At the r2SCAN level, Ru on Zn's site in wurtzite ZnO (space group P63mc) (charge +2) shows a Q_Zn (Bader, single atom at r = 5.3 Å from the defect centre) of 1.23 e.
At the r2SCAN level, vacancy-mediated Cl diffusion on the S sublattice in sphalerite (zinc(II) sulfide) (path: the lowest for long-range travel, charge +1) (remark: a rival form or path lies close; it may have changed its form; not checked against measurements) shows an Em at -2% biaxial (001) in-plane strain, most favourable orientation of 2.884 eV.
According to ωB97M-V//ωB97X-D3(BJ), gas-phase CH3Br fragmenting into CH3 and atomic bromine (remark: not checked against measurements) has a bond dissociation energy at 0 K of 2.90 eV.
At the HSE06 level, wurtzite GaN with Mg on 37.5% of the cation sites and W on 12.5% of the cation sites (stress-free, one quasi-random Ga24Mg18W6N48 cell) (remark: not checked against measurements) shows a clamped static relative permittivity perpendicular to the c axis of 11.28 and an ε33^S (static) of 14.90.
At the B3LYP-D4/C-PCM with no outer waters level, [TaO(C6H4O2)(OH)2(H2O)]− in water (distorted octahedral, singlet, ligand bound by 2 phenolic O; ligand, in any protonation state: catecholate) shows a bond length from Ta to the ligand's phenolic O of 2.074 Å, a length of the terminal Ta–oxo bond of 1.782 angstrom, a Ta–OOH distance of 1.978 angstrom and a Ta–O distance to the aqua ligand of 2.492 angstrom.
According to rev-vdW-DF2, the adsorption system BOC(CF3)(CHC(CF3)(O)) on ruthenium (0001) has a net Bader charge of the adsorbate of -0.95 e, a change in work function due to adsorption of one adsorbate per 1.59 nm² of 0.21 eV and a highest-frequency harmonic mode of the adsorbate of 3042 cm⁻¹.
According to HSE06, an Ga3≡N• dangling bond near the SiO2/polar Al0.25Ga0.75N interfaces (SiO2/N-polar Al0.25Ga0.75N(000-1) interface 2, 1.1 Å away on the Al0.25Ga0.75N side, EF = EV(Al0.25Ga0.75N), relative to H2 molecules) (remark: one site in one model; not checked against measurements) has a formation energy in charge state 0, referenced to the H-passivated site of 2.70 eV and a formation energy in charge state -1, referenced to the H-passivated site of 4.63 eV.
According to HSE06-D3(BJ)//r2SCAN+rVV10, the reaction Ru(tmm)(CO)3 → Ru(tmm)(CO)2* + CO (Ru(tmm)(CO)3 = tricarbonyl(trimethylenemethane)ruthenium) at a full inhibitor layer of butanoic acid (bound by nPrCOOH + OH* → C4H7O2* + H2O; 0.7 per nm²) on amorphous SiO2 with a methylated surface, used as a model of SiOCH, having 2.8 Si-CH3 and 1.4 OH per square nanometer (1.45 nm² supercell) (remark: not checked against measurements; one patch of a glass that a learned potential made; the slab may have a lower form) has an energy change of reaction from isolated reactants to adsorbed products of 0.78 eV and a ΔEr for non-interacting reactants going to non-interacting products of 0.99 eV.
At the HSE06 ΔSCF on r2SCAN+rVV10 geometries level, a surface Hf atom (bonded to 7 O; 1.9 Å below the adsorbate-free surface's top heavy atom) beside reacted F2 (split into 2 × F (on Hf)) on hydroxylated m-HfO2(-111) with terminal and bridging OH coverages of 2.3 and 2.3 nm⁻² (adsorbed at an areal density of 0.76/nm²) (remark: its lab check passed, but had no case like this; other products may be lower; less sure for a transition metal in a compound) shows a Hf 4f7/2 core-level shift with respect to the substrate line of 0.29 eV.
At the r2SCAN level, Li_{Al}-Ti_{Al} in wurtzite aluminum nitride (space group P6_3mc, No. 186) (lowest-energy configuration for each charge state) (remark: its two charges lie on unlike sites or axes; not checked against measurements) shows an acceptor level (0/-) above Ev of 0.87 eV, a pressure coefficient of ε(0/-1) − EV of -4 meV/GPa and a pressure derivative of the (0/-1) level depth below the conduction-band minimum of 46 meV/GPa.
According to r2SCAN on r2SCAN+rVV10 geometries, a Pca2_1 HfO2 (001) slab in vacuum (6 cation layers) (polar axis c, 1×2 cell, with 2 × (OH⁻ added on the positive face and H⁺ added on the negative face), doped with 1 La for Hf and 1 interstitial H per 52 Å² cell, dopants in the outermost cation layer at the polarization's negative face) (remark: not checked against measurements) has a ΔE_sol (host + hexagonal La2O3 + H2O → doped host + monoclinic HfO2) of -2.276 eV per La.
According to LAK with a full core hole on r2SCAN geometries, an O atom (neighbours Zn at 1.99 Å (which has 4 O), In at 2.05 Å (4 O), In at 2.12 Å (5 O), Zn at 2.12 Å (4 O); 3.0 Å from the defect) at an O vacancy (charge 0; the missing O was bonded to 1 In, 1 Ga and 1 Zn; nearest metals Ga at 1.6 Å, Zn at 1.6 Å, In at 2.0 Å, In at 3.5 Å and Ga at 3.6 Å) in amorphous InGaZnO_x (In/Ga/Zn molar ratio 2/1/2) (remark: such values missed their lab check; a learned potential made the glass) has an O K-edge onset energy relative to that of the same atom in the defect-free cell of -0.36 eV and an O K-edge absorption centroid shift relative to the same atom without the defect of 0.04 eV.
At the r2SCAN+SOC level, Li2PdIn (space group F-43m, No. 216) (remark: not checked against measurements) shows an electron-phonon mass enhancement parameter λ of 0.395, an electron–phonon transport coupling parameter of 0.404 and an ω_log of 11.7 meV.
According to RPBE on r2SCAN geometries, a single interstitial Ru atom in a-Ti37Al27C36 (starting positions at the largest voids, after relaxation, mean over sites) (remark: the same calculation in r2SCAN missed its lab check; a learned potential made the glass; the glass settled further at some sites; single hops understate the barrier to diffusion) has a single-hop diffusion barrier, easiest hop of 0.93 eV and an E_sol(TS) of the lowest-barrier hop, ref. bulk Ru of 0.06 eV.
According to HSE06 on r2SCAN geometries, an In atom (bonded to 5 O; 3.50 Å from the defect) at an O vacancy holding two H (charge +2; as one H on metal and a hydroxyl; the missing O was bonded to 1 In and 2 Ga; nearest metals Ga at 1.8 Å, In at 2.1 Å, Ga at 2.2 Å, In at 3.3 Å and Ga at 3.6 Å) in amorphous oxide of In and Ga in the atomic ratio 1:2 (remark: such values missed their lab check, which had only other elements; a learned potential made the glass; the structure isn't a minimum in HSE06) has a ¹¹⁵In nuclear quadrupole coupling constant (C_Q) of -168 MHz.
At the HSE06 level, aluminum adatom on a free-standing trigonal-prismatic (2H) WSe2 monolayer (remark: such sites, shapes and spins missed their lab check) shows a μ_spin, net, at charge +1 of 0.0 Bohr magnetons, a nearest-neighbor distance of the Al atom (to Se) in the +1 charge state of 2.76 angstrom, a perpendicular height of the Al atom above the sheet's outermost atomic plane for q = +1 of 1.96 angstrom, a Bader partial charge on the Al atom, cell charge +1 of 0.88 e, a μ_spin, net, at charge 0 of 1 Bohr magnetons and a nearest-neighbor distance of the Al atom (to Se) in the 0 charge state of 2.69 angstrom.
According to ωB97X-D3(BJ), the product complex of the gas-phase ligand exchange Al(N(CH3)2)3 + Al(CH3)3 → Al(N(CH3)2)2(CH3) + Al(N(CH3)2)(CH3)2 (singlet) has an Al-N bond distance (bond that forms during the reaction) of 1.96 angstrom and a bond order (Mayer) of the Al–N bond formed on going from reactants to products of 0.61.
At the transition-state theory on ωB97M-V//r2SCAN+rVV10 level, the reaction Si3H8(g) + H* → Si2H5* + SiH4(g) (exchange with a surface group; the molecule's Si atom gives one of its own H atoms to the leaving group, and takes the surface's) at a surface Si atom on H-terminated Si(110) (1.25 nm² surface cell) (remark: not checked against measurements) shows a log k (base 10, s⁻¹) referenced to the adsorbed state, T = 800 °C of 4.4 and a log k (base 10, s⁻¹) referenced to the adsorbed state, T = 1000 °C of 5.6.
According to HSE06 on r2SCAN geometries, an O atom (bonded to 4 In; 3.47 Å from the defect) at an O vacancy (charge 0; the missing O was bonded to 4 In; nearest metals In at 1.6 Å, In at 1.8 Å, In at 2.4 Å, In at 2.5 Å and In at 3.7 Å) in amorphous-phase In2O3 (remark: such values missed their lab check; a learned potential made the glass; the sign means little, as η is near 1) has a C_Q(¹⁷O) of -2.81 MHz.
At the ωB97M-V//ωB97X-D3(BJ) level, the gas-phase dissociation AlH(nPr) → AlH + nPr (remark: not checked against measurements) shows a bond dissociation energy at 0 K of 1.62 eV.
According to PBE0-D3(BJ)/SMD//B3LYP-D4, In-N bond breaking by HF(aq) in InN modeled as an In(OH)F(H2O)-NHIn(OH)2(H2O) cluster (3 added explicit waters, c(etchant) = 1 mol/L, via initial addition of the new group to the metal) (remark: this method missed its lab check; includes the metal's uptake of water; the metal may hold too few waters; forms with a further bridge, which can be much lower, were left out) has a reactant-complex free energy at 25 °C, referenced to the free reactants of -47.7 kJ/mol, a free energy of activation for step 1 (In-O bond rupture with In-F bond formation) relative to the separate reactants at 25 °C of -7.7 kJ/mol, a ΔG of the intermediate vs. separated reactants (bond intact, new ligand other than H2O on the metal, 25 °C) of -53.9 kJ/mol, a ΔG(TS2, In–N cleavage + H transfer) vs. separated reactants at 25 °C of 5.2 kJ/mol and a Gibbs free energy of the product complex relative to the separated reactants at 25 °C of -58.0 kJ/mol.
According to r2SCAN, a Zn atom (bonded to 4 O at 1.95 to 2.02 Å) in amorphous InGaZnO_x (In/Ga/Zn molar ratio 3/1/1) (sample 1, generated by quenching, no defect introduced) (remark: such values missed their lab check; a learned potential made the glass) has a QCC C_Q for Zn-67 of -14.6 MHz and an electric-field-gradient (EFG) asymmetry η of 0.81.
At the r2SCAN+rVV10 level, vacancy-compensated Y-doped Pca2₁ Hf0.5Zr0.5O2, Y on 6.25% of cation sites and vacancies on 1.56% of O sites ((001) thin film, in-plane biaxial strain +3%, one Hf15Zr15Y2O63 quasirandom supercell, homogeneous ferroelectric switching along the Pbcm path in which O²⁻ penetrates the cation planes) (remark: this method missed its lab check; real films switch at far lower fields) shows an intrinsic coercive field from the maximum slope of the switching path, forward of 16.3 MV/cm and a backward-switching intrinsic Ec, from the steepest gradient of the energy–polarization path of 15.2 MV/cm.
At the ωB97M-V//ωB97X-D3(BJ) level, gaseous NiCp (name: (cyclopentadienyl)nickel) (remark: a ground state's spin is unsure) shows a Ni-centred 4s character of the orbital holding the additional electron in the structurally relaxed anion of 74 %, a share of the attached electron's orbital in the relaxed anion not accounted for by the isolated atoms' occupied shells of 23 % and an RMS radius of the excess-electron orbital in the relaxed anion of 2.4 angstrom.